LiZn2InSe4 (I-42m), at 0.5 GPa / CHGNet 0.3.0 (machine-learned potential) / V/N: 25.0 Å³/atom
Zn₅MgO₆ (R3) / GGA-PBEsol / electron effective mass m*: 0.18 m_e
Ti₈Li₃O₁₆ (P4̄m2), +1.5% uniaxial strain parallel to [001] / GGA-PBEsol / V/N: 10.9 Å³/atom
wurtzite BeSe, biaxially strained by +1.5% in the (0001) plane / GGA-PBEsol / low-frequency dielectric constant: 7.8
InNO₄ (P3₁21) / HSE06@PBE / calculated direct gap Eg,dir: 4.017 eV
Nb₂HfCN₂ (P3m1) / LDA / formation energy from the elements: -1.37 eV/atom
ZrHfSi₂O₈ (I4̄) / r2SCAN+rVV10 (remark: doubtful: it includes the strain energy of another functional's geometry) / formation energy from the elements: -3.50 eV/atom
NbRuPb₂O₆ (P4/mmm), in the Ba₂RuNbO₆ lattice / GGA-PBE / average nearest-neighbor distance ⟨dNN⟩: 2.166 angstrom / Pb-site bond length averaged over the 12 nearest neighbours: 2.893 angstrom
AlGaInP₃ (P3m1), biaxially strained by +0.75% in the (112̄0) plane / GGA-PBEsol / harmonic mean of the directional hole effective masses: 0.267 m_e / strain energy per atom: 1.167 meV atom⁻¹ / average in-plane stress (tensile positive): 1.184 GPa
WSi₂ (P6/mmm) / WC (remark: doubtful: it includes the strain energy of another functional's geometry) / relative energy E_rel (reference: P6222 structure): 619.1 meV atom⁻¹
MnCdAg₂Cl₆ (R3) / GGA-PBE (remark: doubtful) / harmonic mean of the directional hole effective masses: 1.706 m_e
GaLiCs₂H₄F₂ (C2/m) / GLLB-SC / calculated energy band gap: 5.22 eV
TaMn₃Li₂O₈ (R3̄m) / r²SCAN / largest atomic spin magnetic moment: 3.750 μB
Cu₅Tl₃O₄ (C2) / GGA-PBEsol / formation energy from the elements: -0.44 eV/atom
cubic perovskite SnCsCl₃ / r²SCAN / bulk elastic modulus: 26 GPa
HfZrCrN3 (P3m1), +1.5% uniaxial strain along [1-100] / HSE / net magnetization: 0.00 μB/atom
PbCdSe2 (R-3m) / SevenNet-0 (machine-learned potential) / formation energy from the elements: -0.53 eV/atom
NiCo₅Nb₂Ti₂ (P4/mmm) / GGA-PBE / net magnetization: 0.42 μB/atom
Nb₄CAs₃ (P3m1) / PET-MAD-S 1.6 (machine-learned potential) / bulk elastic modulus: 177 GPa
Nb2S3Se, sheet, +1.2% biaxial strain in its plane / GGA-PBE / DOS within ~0.2 eV of EF: 0.890 states/eV per atom / strain energy per atom: 3.903 meV atom⁻¹ / mean normal membrane stress (tension positive): 1.522 N/m
Nb₅Ta (P2/m) / PET-MAD-S 1.6 (machine-learned potential) / formation energy from the elements: 0.00 eV/atom
ordered Sc₀.₅In₀.₅N (R3̄m), biaxially strained by +1.2% in the (0001) plane / GGA-PBE / V/N: 12.6 Å³/atom
Sn₃Au₆Ni₂Sr₃ (C2/m) / GGA-PBE / formation energy from the elements: -0.50 eV/atom
Sn₄Ir (Ccce), biaxially strained by -1.5% in the (001) plane / r2SCAN+SOC (remark: doubtful) / DOS within ~0.2 eV of EF: 0.394 states/eV per atom